Computed values

amorphous Ga-Zn oxide (Ga:Zn = 1:5), O vacancy with one H 3.4 Å away (charge 0; as H on metal; the missing O was bonded to 1 Ga and 3 Zn; the metals nearest to the vacant site are Ga at 1.6 Å, Zn at 1.9 Å, Zn at 2.4 Å, Zn at 2.5 Å and Zn at 3.3 Å) / hybrid DFT (HSE06) (remark: not checked against measurements; a learned potential made the glass; the structure isn't a minimum in HSE06) / energy with respect to the mean of the two adjacent charge states (positive means this state is never stable) 1.23 eV
amorphous In-Zn-O with In:Zn = 1:1, O vacancy holding one H (charge 0; as H on metal; the missing O was bonded to 1 In and 2 Zn; nearest metals Zn at 1.8 Å, Zn at 1.9 Å, In at 2.7 Å, Zn at 3.2 Å and Zn at 3.7 Å) / hybrid DFT (HSE06) (remark: not checked against measurements; a learned potential made the glass; a separate and much higher structure than the next lower charge's) / energy with respect to the mean of the two adjacent charge states (positive means this state is never stable) 1.92 eV